PET-MAD corrected by r²SCAN, by classical dynamics run on spinel Mg₂GeO₄ (remark: an upper limit) finished: log10 O self-diffusivity (or upper limit) in MD simulations with a DFT-corrected force field at T = 1200 K and 2% O-site vacancy concentration = -8.39 cm²/s, log O-ion conductivity (or upper bound) at 1200 K with 2% O vacancies = -2.87 log₁₀ of S/cm